Calculated properties

At the r2SCAN level, Ag2F7GaZn in Imma shows an atomic volume of 13.2 Å3/atom.